Relaxed structures from a DFT study of Al on Hf's site at the coherent twin boundary through the cations on (111) in HfN (Fm-3m)

They can include metastable forms and reference structures, such as a clean host or a free molecule. Learned potentials proposed many of the starting structures, and made any amorphous part.

A guest at one site (AlHf125N126), relaxed in r2SCAN:
252
Lattice="9.6 0 0 -4.8 8.3139 0 0 0 36.7369" pbc="T T T"
Hf 1.607 0.928 1.26
Hf 4.793 0.928 1.26
Hf 8 0.933 1.267
Hf -0.001 3.695 1.262
Hf 3.2 3.687 1.26
Hf 6.401 3.695 1.262
Hf -1.6 6.466 1.262
Hf 1.592 6.462 1.267
Hf 4.808 6.462 1.267
N 3.2 7.39 2.536
N 0.007 1.842 2.563
N 3.2 1.848 2.568
N 6.393 1.842 2.563
N -1.6 4.619 2.557
N 1.609 4.616 2.563
N 4.791 4.616 2.563
N -3.202 7.399 2.563
N 0.002 7.399 2.563
Hf 3.2 0 3.859
Hf -1.6 2.771 3.858
Hf 1.6 2.771 3.859
Hf 4.8 2.771 3.859
Hf -3.2 5.542 3.858
Hf 0 5.542 3.858
Hf 3.2 5.571 3.854
Hf 1.625 8.3 3.854
Hf 4.775 8.3 3.854
N 8 0.935 5.187
N 1.684 0.972 5.229
N 4.716 0.972 5.229
N 3.2 3.598 5.229
N 0.004 3.693 5.186
N 6.396 3.693 5.186
N -1.6 6.471 5.186
N 1.59 6.461 5.187
N 4.81 6.461 5.187
Hf 0.013 1.846 6.479
Al 3.2 1.848 6.504
Hf 6.387 1.846 6.479
Hf -1.6 4.619 6.478
Hf 1.608 4.608 6.479
Hf 4.792 4.608 6.479
Hf -3.195 7.402 6.479
Hf -0.005 7.402 6.479
Hf 3.2 7.39 6.463
N 6.401 0 7.727
N 9.599 0 7.727
N 3.2 0.122 7.65
N 1.706 2.71 7.65
N 4.694 2.71 7.65
N -1.6 2.774 7.726
N -3.198 5.541 7.726
N -0.002 5.541 7.726
N 3.2 5.543 7.727
Hf 1.604 0.926 9.101
Hf 4.796 0.926 9.101
Hf 8 0.928 9.107
Hf -0.002 3.696 9.116
Hf 3.2 3.69 9.101
Hf 6.402 3.696 9.116
Hf -1.6 6.464 9.116
Hf 1.596 6.464 9.107
Hf 4.804 6.464 9.107
N 0 0 10.502
N 6.4 0 10.502
N -1.6 2.777 10.498
N 1.596 2.774 10.487
N 4.804 2.774 10.487
N -3.195 5.54 10.498
N -0.005 5.54 10.498
N 3.2 5.542 10.502
N -1.6 8.309 10.487
Hf 3.2 1.848 11.736
Hf -0.001 1.848 11.757
Hf 6.401 1.848 11.757
Hf -1.6 4.619 11.774
Hf 1.599 4.62 11.757
Hf 4.801 4.62 11.757
Hf -3.2 7.389 11.757
Hf 0 7.389 11.757
Hf 3.2 7.39 11.767
N 1.604 0.926 13.048
N 4.796 0.926 13.048
N 3.2 3.691 13.048
N 8 0.926 13.051
N 0.003 3.693 13.052
N 6.397 3.693 13.052
N -1.6 6.47 13.052
N 1.598 6.465 13.051
N 4.802 6.465 13.051
Hf 1.597 2.773 14.384
Hf 4.803 2.773 14.384
Hf 8 2.769 14.383
Hf 0.002 5.544 14.383
Hf 3.2 5.544 14.383
Hf 6.398 5.544 14.383
Hf -1.6 8.31 14.384
Hf 1.601 8.313 14.383
Hf 4.799 8.313 14.383
N 0.001 1.847 15.691
N 3.2 1.848 15.684
N 6.4 1.847 15.691
N -1.6 4.619 15.69
N 1.601 4.619 15.691
N 4.799 4.619 15.691
N -3.2 7.391 15.691
N 0 7.391 15.691
N 3.2 7.39 15.691
Hf 1.602 0.925 16.987
Hf 4.798 0.925 16.987
Hf 8 0.925 16.987
Hf 0 3.695 16.989
Hf 3.2 3.693 16.987
Hf 6.4 3.695 16.989
Hf -1.6 6.467 16.989
Hf 1.599 6.466 16.987
Hf 4.801 6.466 16.987
N -0.001 0 18.297
N 3.2 0 18.299
N 6.401 0 18.297
N -1.6 2.772 18.299
N 1.6 2.771 18.299
N 4.8 2.771 18.299
N -3.2 5.542 18.299
N 0 5.542 18.299
N 3.2 5.543 18.297
Hf 0 1.847 19.609
Hf 3.2 1.848 19.608
Hf 6.4 1.847 19.609
Hf -1.6 4.619 19.61
Hf 1.6 4.62 19.609
Hf 4.8 4.62 19.609
Hf -3.201 7.39 19.609
Hf 0.001 7.39 19.609
Hf 3.2 7.39 19.612
N 1.601 0.924 20.908
N 4.799 0.924 20.908
N 8 0.924 20.908
N 0 3.695 20.906
N 3.2 3.694 20.908
N 6.4 3.695 20.906
N -1.6 6.467 20.906
N 1.6 6.466 20.908
N 4.8 6.466 20.908
Hf 0 0 22.214
Hf 6.4 0 22.214
Hf -1.6 2.773 22.215
Hf 1.599 2.772 22.215
Hf 4.801 2.772 22.215
Hf -3.199 5.542 22.215
Hf -0.001 5.542 22.215
Hf 3.2 5.542 22.214
Hf -1.6 8.313 22.215
N 0 1.846 23.546
N 3.2 1.848 23.546
N 6.4 1.846 23.546
N -1.6 4.619 23.546
N 1.601 4.619 23.546
N 4.799 4.619 23.546
N -3.201 7.391 23.546
N 0.001 7.391 23.546
N 3.2 7.39 23.546
Hf 1.6 0.924 24.838
Hf 4.8 0.924 24.838
Hf 8 0.925 24.839
Hf -0.001 3.696 24.837
Hf 3.2 3.695 24.838
Hf 6.401 3.696 24.837
Hf -1.6 6.465 24.837
Hf 1.599 6.466 24.839
Hf 4.801 6.466 24.839
N 0 0 26.101
N 3.2 0.001 26.102
N 6.4 0 26.101
N -1.6 2.772 26.102
N 1.601 2.771 26.102
N 4.799 2.771 26.102
N -3.199 5.542 26.102
N -0.001 5.542 26.102
N 3.2 5.542 26.101
Hf -0.001 1.847 27.494
Hf 3.2 1.848 27.494
Hf 6.401 1.847 27.494
Hf -1.6 4.619 27.493
Hf 1.6 4.62 27.494
Hf 4.8 4.62 27.494
Hf -3.201 7.39 27.494
Hf 0.001 7.39 27.494
Hf 3.2 7.39 27.493
N -1.6 2.772 28.884
N 1.599 2.772 28.887
N 4.801 2.772 28.887
N -3.2 5.542 28.884
N 0 5.542 28.884
N 3.2 5.544 28.885
N -1.6 8.313 28.887
N 1.601 8.313 28.885
N 4.799 8.313 28.885
Hf 1.597 0.922 30.139
Hf 4.803 0.922 30.139
Hf 8 0.927 30.146
Hf -0.002 3.696 30.145
Hf 3.2 3.699 30.139
Hf 6.402 3.696 30.145
Hf -1.6 6.464 30.145
Hf 1.597 6.465 30.146
Hf 4.803 6.465 30.146
N 0.005 1.845 31.438
N 3.2 1.848 31.441
N 6.395 1.845 31.438
N -1.6 4.619 31.442
N 1.605 4.616 31.438
N 4.795 4.616 31.438
N -3.2 7.396 31.438
N 0 7.396 31.438
N 3.2 7.39 31.436
Hf 1.592 2.776 32.775
Hf 4.808 2.776 32.775
Hf 8 2.769 32.77
Hf 0.002 5.544 32.77
Hf 3.2 5.545 32.775
Hf 6.398 5.544 32.77
Hf -1.6 8.305 32.775
Hf 1.602 8.313 32.775
Hf 4.798 8.313 32.775
N 1.603 0.925 34.072
N 4.797 0.925 34.072
N 8 0.93 34.079
N -0.003 3.697 34.081
N 3.2 3.692 34.072
N 6.403 3.697 34.081
N -1.6 6.463 34.081
N 1.595 6.463 34.079
N 4.805 6.463 34.079
Hf 0.003 1.844 35.374
Hf 3.2 1.848 35.378
Hf 6.397 1.844 35.374
Hf -1.6 4.619 35.377
Hf 1.605 4.618 35.374
Hf 4.795 4.618 35.374
Hf -3.201 7.395 35.374
Hf 0.001 7.395 35.374
Hf 3.2 7.39 35.36
N 1.595 2.774 36.684
N 4.805 2.774 36.684
N 8 2.769 36.679
N 0.002 5.544 36.679
N 3.2 5.548 36.691
N 6.398 5.544 36.679
N -1.6 8.308 36.684
N 1.605 8.311 36.691
N 4.795 8.311 36.691

A guest at one site (AlHf125N126), relaxed in r2SCAN:
252
Lattice="9.6 0 0 -4.8 8.3139 0 0 0 36.7369" pbc="T T T"
Hf 1.592 0.919 1.254
Hf 4.8 0.934 1.264
Hf 8.008 0.919 1.254
Hf 0 3.697 1.257
Hf 3.209 3.69 1.264
Hf 6.391 3.69 1.264
Hf -1.598 6.465 1.257
Hf 1.598 6.465 1.257
Hf 4.8 6.476 1.254
N 3.187 1.84 2.55
N 6.413 1.84 2.55
N -1.591 4.624 2.536
N 1.591 4.624 2.536
N 4.8 4.634 2.55
N 0 7.38 2.536
N 0 1.724 2.645
N -3.307 7.452 2.645
N 3.307 7.452 2.645
Hf 3.216 0 3.843
Hf 6.384 0 3.843
Hf -1.608 2.785 3.843
Hf 1.608 2.785 3.843
Hf 4.8 2.771 3.841
Hf -3.192 5.529 3.843
Hf 3.192 5.529 3.843
Al 0 0 3.859
Hf 0 5.543 3.859
N 1.505 0.869 5.1
N 8.095 0.869 5.1
N 4.8 6.576 5.1
N 4.8 0.932 5.179
N 0 3.675 5.17
N 3.207 3.691 5.179
N 6.393 3.691 5.179
N -1.618 6.476 5.17
N 1.618 6.476 5.17
Hf 0 1.847 6.47
Hf 3.214 1.856 6.457
Hf 6.386 1.856 6.457
Hf -1.594 4.622 6.453
Hf 1.594 4.622 6.453
Hf 4.8 4.603 6.457
Hf -3.201 7.391 6.47
Hf 0 7.383 6.453
Hf 3.201 7.391 6.47
N 0 0 7.713
N 3.2 0.003 7.708
N 6.4 0.003 7.708
N 1.603 2.77 7.708
N 4.8 2.771 7.718
N 7.997 2.77 7.708
N 0 5.543 7.723
N 3.203 5.541 7.708
N 6.397 5.541 7.708
Hf 1.6 0.924 9.103
Hf 4.8 0.925 9.103
Hf 8 0.924 9.103
Hf 0 3.695 9.103
Hf 3.201 3.694 9.103
Hf 6.399 3.694 9.103
Hf -1.6 6.467 9.103
Hf 1.6 6.467 9.103
Hf 4.8 6.466 9.103
N 0 0 10.495
N -1.598 2.771 10.494
N 1.598 2.771 10.494
N 4.8 2.771 10.496
N -3.199 5.544 10.494
N 0 5.543 10.497
N 3.199 5.544 10.494
N -1.601 8.313 10.494
N 1.601 8.313 10.494
Hf 0 1.848 11.764
Hf 3.201 1.848 11.76
Hf 6.399 1.848 11.76
Hf -1.601 4.618 11.763
Hf 1.601 4.618 11.763
Hf 4.8 4.617 11.76
Hf -3.2 7.39 11.764
Hf 0 7.391 11.763
Hf 3.2 7.39 11.764
N 1.601 0.924 13.051
N 4.8 0.923 13.053
N 7.999 0.924 13.051
N 0 3.697 13.053
N 3.199 3.695 13.053
N 6.401 3.695 13.053
N -1.598 6.465 13.053
N 1.598 6.465 13.053
N 4.8 6.466 13.051
Hf 0 0 14.383
Hf 3.199 0 14.383
Hf 6.401 0 14.383
Hf -1.6 2.77 14.383
Hf 1.6 2.77 14.383
Hf 4.8 2.771 14.382
Hf -3.201 5.543 14.383
Hf 0 5.543 14.386
Hf 3.201 5.543 14.383
N 0 1.848 15.692
N 3.201 1.848 15.692
N 6.399 1.848 15.692
N -1.601 4.618 15.691
N 1.601 4.618 15.691
N 4.8 4.618 15.692
N -3.2 7.39 15.692
N 0 7.391 15.691
N 3.2 7.39 15.692
Hf 1.6 0.924 16.99
Hf 4.8 0.923 16.989
Hf 8 0.924 16.99
Hf 0 3.695 16.99
Hf 3.199 3.695 16.989
Hf 6.401 3.695 16.989
Hf -1.6 6.466 16.99
Hf 1.6 6.466 16.99
Hf 4.8 6.466 16.99
N 0 0 18.3
N 3.2 0 18.301
N 6.4 0 18.301
N -1.6 2.772 18.301
N 1.6 2.772 18.301
N 4.8 2.771 18.3
N -3.2 5.542 18.301
N 0 5.543 18.302
N 3.2 5.542 18.301
Hf 0 1.847 19.611
Hf 3.2 1.848 19.612
Hf 6.4 1.848 19.612
Hf -1.601 4.618 19.613
Hf 1.601 4.618 19.613
Hf 4.8 4.619 19.612
Hf -3.2 7.39 19.611
Hf 0 7.391 19.613
Hf 3.2 7.39 19.611
N 1.6 0.924 20.909
N 4.8 0.924 20.91
N 8 0.924 20.909
N 0 3.695 20.909
N 3.2 3.695 20.91
N 6.4 3.695 20.91
N -1.6 6.466 20.909
N 1.6 6.466 20.909
N 4.8 6.466 20.909
Hf 0 0 22.218
Hf 3.2 0 22.217
Hf 6.4 0 22.217
Hf -1.6 2.771 22.217
Hf 1.6 2.771 22.217
Hf 4.8 2.771 22.216
Hf -3.2 5.543 22.217
Hf 0 5.543 22.218
Hf 3.2 5.543 22.217
N 3.201 1.848 23.548
N 6.4 1.848 23.548
N 4.8 4.618 23.548
N 0 1.848 23.55
N -1.6 4.619 23.55
N 1.6 4.619 23.55
N -3.2 7.39 23.55
N 0 7.39 23.55
N 3.2 7.39 23.55
Hf 1.6 0.924 24.841
Hf 4.8 0.925 24.842
Hf 8 0.924 24.841
Hf 0 3.695 24.842
Hf 3.201 3.695 24.842
Hf 6.399 3.695 24.842
Hf -1.6 6.466 24.842
Hf 1.6 6.466 24.842
Hf 4.8 6.466 24.841
N 0 0 26.104
N 3.2 0 26.104
N 6.4 0 26.104
N -1.599 2.771 26.104
N 1.599 2.771 26.104
N 4.8 2.771 26.105
N -3.2 5.543 26.104
N 0 5.543 26.105
N 3.2 5.543 26.104
Hf 0 1.847 27.496
Hf 3.199 1.847 27.496
Hf 6.401 1.847 27.496
Hf -1.6 4.619 27.497
Hf 1.6 4.619 27.497
Hf 4.8 4.619 27.496
Hf -3.2 7.39 27.496
Hf 0 7.39 27.497
Hf 3.2 7.39 27.496
N 0 0 28.894
N -1.6 2.774 28.888
N 1.6 2.774 28.888
N 4.8 2.771 28.886
N -3.198 5.541 28.888
N 0 5.543 28.891
N 3.198 5.541 28.888
N -1.598 8.313 28.888
N 1.598 8.313 28.888
Hf 1.606 0.927 30.142
Hf 7.994 0.927 30.142
Hf 0 3.696 30.15
Hf -1.6 6.466 30.15
Hf 1.6 6.466 30.15
Hf 4.8 6.459 30.142
Hf 4.8 0.927 30.153
Hf 3.203 3.693 30.153
Hf 6.397 3.693 30.153
N 0 1.841 31.444
N 3.192 1.843 31.446
N 6.408 1.843 31.446
N -1.6 4.619 31.438
N 1.6 4.619 31.438
N 4.8 4.629 31.446
N -3.206 7.393 31.444
N 0 7.39 31.438
N 3.206 7.393 31.444
Hf 0 0 32.785
Hf -1.6 2.782 32.776
Hf 1.6 2.782 32.776
Hf 4.8 2.771 32.768
Hf -3.191 5.537 32.776
Hf 0 5.543 32.775
Hf 3.191 5.537 32.776
Hf -1.591 8.309 32.776
Hf 1.591 8.309 32.776
N 1.602 0.925 34.071
N 4.8 0.933 34.085
N 7.998 0.925 34.071
N 0 3.685 34.085
N 3.208 3.69 34.085
N 6.392 3.69 34.085
N -1.608 6.471 34.085
N 1.608 6.471 34.085
N 4.8 6.464 34.071
Hf 0 1.84 35.389
Hf 3.187 1.84 35.386
Hf 6.413 1.84 35.386
Hf -1.599 4.619 35.372
Hf 1.599 4.619 35.372
Hf 4.8 4.634 35.386
Hf -3.207 7.394 35.389
Hf 0 7.389 35.372
Hf 3.207 7.394 35.389
N 0 0 36.692
N -1.599 2.782 36.691
N 1.599 2.782 36.691
N 4.8 2.771 36.667
N -3.19 5.538 36.691
N 0 5.543 36.701
N 3.19 5.538 36.691
N -1.591 8.308 36.691
N 1.591 8.308 36.691

A guest at one site (AlHf125N126), relaxed in r2SCAN with forces of up to 0.10 eV/Å left:
252
Lattice="9.6 0 0 -4.8 8.3139 0 0 0 36.7369" pbc="T T T"
Hf 1.6 6.466 1.249
Hf 1.6 0.924 1.26
Hf 4.801 0.922 1.252
Hf 7.999 0.922 1.252
Hf 0.001 3.697 1.252
Hf 3.199 3.697 1.252
Hf 6.4 3.695 1.251
Hf -1.598 6.466 1.252
Hf 4.798 6.466 1.252
N -0.001 1.848 2.549
N 3.201 1.848 2.549
N -3.2 7.389 2.549
N 6.4 1.851 2.553
N -1.603 4.617 2.553
N 1.6 4.618 2.554
N 4.803 4.617 2.553
N -0.001 7.39 2.554
N 3.201 7.39 2.554
Hf 0.003 0.002 3.862
Hf 3.197 0.002 3.862
Hf 6.4 0.002 3.859
Hf -1.593 2.767 3.862
Hf 1.6 2.768 3.862
Hf 4.793 2.767 3.862
Hf -0.002 5.542 3.859
Hf 3.202 5.542 3.859
Hf -3.2 5.551 3.862
N 1.6 0.924 5.18
N 4.802 0.922 5.188
N 7.998 0.922 5.188
N 0.001 3.697 5.188
N 3.199 3.697 5.188
N 6.4 3.695 5.179
N -1.598 6.466 5.188
N 1.6 6.466 5.183
N 4.798 6.466 5.188
Hf 0.011 1.841 6.485
Hf 3.189 1.841 6.485
Hf 6.4 1.848 6.479
Hf -1.6 4.619 6.479
Hf 1.6 4.624 6.477
Hf 4.8 4.619 6.479
Hf -3.2 7.403 6.485
Hf 0.004 7.388 6.477
Hf 3.196 7.388 6.477
N 6.4 0.003 7.74
N -1.596 2.769 7.74
N 4.796 2.769 7.74
N -3.2 5.547 7.74
N -0.002 5.541 7.74
N 3.202 5.541 7.74
N 0.045 0.026 7.758
N 3.155 0.026 7.758
N 1.6 2.719 7.758
Hf 4.795 0.914 9.12
Hf 8.005 0.914 9.12
Hf 0.011 3.695 9.12
Hf 3.189 3.695 9.12
Hf 6.4 3.695 9.122
Hf -1.594 6.476 9.12
Hf 1.6 6.466 9.122
Hf 4.794 6.476 9.12
Al 1.6 0.924 9.172
N 0.064 0.037 10.475
N 3.136 0.037 10.475
N 6.4 0.003 10.503
N 1.6 2.697 10.475
N -1.594 2.768 10.504
N 4.794 2.768 10.504
N -0.002 5.541 10.503
N 3.202 5.541 10.503
N -3.2 5.55 10.504
Hf 0.007 1.843 11.776
Hf 3.193 1.843 11.776
Hf 6.4 1.849 11.763
Hf -1.601 4.618 11.763
Hf 1.6 4.618 11.762
Hf 4.801 4.618 11.763
Hf -3.2 7.398 11.776
Hf 0 7.39 11.762
Hf 3.2 7.39 11.762
N 1.6 0.924 13.067
N 4.807 0.919 13.057
N 7.993 0.919 13.057
N 0.001 3.703 13.057
N 3.199 3.703 13.057
N 6.4 3.695 13.066
N -1.592 6.463 13.057
N 1.6 6.466 13.055
N 4.792 6.463 13.057
Hf 0.005 0.003 14.383
Hf 3.195 0.003 14.383
Hf 6.4 0.004 14.384
Hf -1.59 2.766 14.38
Hf 1.6 2.766 14.383
Hf 4.79 2.766 14.38
Hf -0.003 5.541 14.384
Hf 3.203 5.541 14.384
Hf -3.2 5.554 14.38
N -0.003 1.849 15.699
N 3.203 1.849 15.699
N 6.4 1.852 15.691
N -1.604 4.617 15.691
N 1.6 4.619 15.687
N 4.804 4.617 15.691
N -3.2 7.387 15.699
N 0 7.39 15.687
N 3.2 7.39 15.687
Hf 1.6 0.924 16.984
Hf 4.802 0.92 16.993
Hf 7.998 0.92 16.993
Hf 0.002 3.699 16.993
Hf 3.198 3.699 16.993
Hf 6.4 3.695 16.994
Hf -1.595 6.466 16.993
Hf 1.6 6.466 16.995
Hf 4.795 6.466 16.993
N 0.005 0.003 18.302
N 3.195 0.003 18.302
N 6.4 0.003 18.303
N -1.598 2.77 18.297
N 1.6 2.766 18.302
N 4.798 2.77 18.297
N -3.2 5.545 18.297
N -0.002 5.541 18.303
N 3.202 5.541 18.303
Hf -0.004 1.85 19.613
Hf 3.204 1.85 19.613
Hf 6.4 1.85 19.61
Hf -1.602 4.618 19.61
Hf 1.6 4.62 19.608
Hf 4.802 4.618 19.61
Hf -3.2 7.386 19.613
Hf 0.001 7.39 19.608
Hf 3.199 7.39 19.608
N 1.6 0.924 20.902
N 4.801 0.921 20.909
N 7.999 0.921 20.909
N 0.002 3.697 20.909
N 3.198 3.697 20.909
N 6.4 3.695 20.912
N -1.597 6.467 20.909
N 1.6 6.466 20.91
N 4.797 6.467 20.909
Hf 0.004 0.003 22.216
Hf 3.196 0.003 22.216
Hf 6.4 0.001 22.214
Hf -1.598 2.77 22.213
Hf 1.6 2.766 22.216
Hf 4.798 2.77 22.213
Hf -3.2 5.545 22.213
Hf -0.001 5.542 22.214
Hf 3.201 5.542 22.214
N -0.003 1.849 23.548
N 3.203 1.849 23.548
N 6.4 1.851 23.546
N -1.603 4.617 23.546
N 1.6 4.621 23.545
N 4.803 4.617 23.546
N -3.2 7.387 23.548
N 0.002 7.389 23.545
N 3.198 7.389 23.545
Hf 1.6 0.924 24.835
Hf 4.799 0.923 24.838
Hf 8.001 0.923 24.838
Hf 0.001 3.694 24.838
Hf 3.199 3.694 24.838
Hf 6.4 3.695 24.843
Hf -1.6 6.468 24.838
Hf 1.6 6.466 24.843
Hf 4.8 6.468 24.838
N 0.001 0.001 26.1
N 3.199 0.001 26.1
N 6.4 0 26.099
N -1.6 2.771 26.099
N 1.6 2.77 26.1
N 4.8 2.771 26.099
N -3.2 5.543 26.099
N 0 5.543 26.099
N 3.2 5.543 26.099
Hf 0 1.848 27.491
Hf 3.2 1.848 27.491
Hf 6.4 1.847 27.491
Hf -1.599 4.619 27.491
Hf 1.6 4.618 27.491
Hf 4.799 4.619 27.491
Hf -3.2 7.39 27.491
Hf 0 7.39 27.491
Hf 3.201 7.39 27.491
N 0 0 28.882
N 3.2 0 28.882
N 6.4 0 28.883
N -1.6 2.771 28.882
N 1.6 2.771 28.882
N 4.8 2.771 28.882
N -3.2 5.542 28.882
N 0 5.543 28.883
N 3.2 5.543 28.883
Hf 1.6 0.924 30.144
Hf 4.799 0.924 30.143
Hf 8.001 0.924 30.143
Hf 0.001 3.694 30.143
Hf 3.199 3.694 30.143
Hf 6.4 3.695 30.14
Hf -1.6 6.467 30.143
Hf 1.6 6.466 30.14
Hf 4.8 6.467 30.143
N -0.001 1.848 31.435
N 3.201 1.848 31.435
N 6.4 1.85 31.435
N -1.602 4.618 31.435
N 1.6 4.62 31.436
N 4.802 4.618 31.435
N -3.2 7.389 31.435
N 0.001 7.389 31.436
N 3.199 7.389 31.436
Hf 0.003 0.002 32.767
Hf 3.197 0.002 32.767
Hf 6.4 0.001 32.768
Hf -1.599 2.771 32.768
Hf 1.6 2.768 32.767
Hf 4.799 2.771 32.768
Hf -3.2 5.544 32.768
Hf -0.001 5.542 32.768
Hf 3.201 5.542 32.768
N 1.6 0.924 34.077
N 4.8 0.922 34.073
N 8 0.922 34.073
N 0.001 3.696 34.073
N 3.199 3.696 34.073
N 6.4 3.695 34.072
N -1.599 6.467 34.073
N 1.6 6.466 34.072
N 4.799 6.467 34.073
Hf -0.002 1.849 35.369
Hf 3.202 1.849 35.369
Hf 6.4 1.848 35.372
Hf -1.6 4.619 35.372
Hf 1.6 4.62 35.372
Hf 4.8 4.619 35.372
Hf -3.2 7.388 35.369
Hf 0.001 7.39 35.372
Hf 3.199 7.39 35.372
N 0.003 0.002 36.68
N 3.197 0.002 36.68
N 6.4 0.002 36.68
N -1.598 2.77 36.683
N 1.6 2.768 36.68
N 4.798 2.77 36.683
N -3.2 5.544 36.683
N -0.002 5.542 36.68
N 3.202 5.542 36.68
